Calculated properties

w-boron nitride in P6$_3$mc, biaxial ε$_∥$ = +1%, (11-20) plane
functional: r²SCAN
(11-20) out-of-plane strain: -0.192 %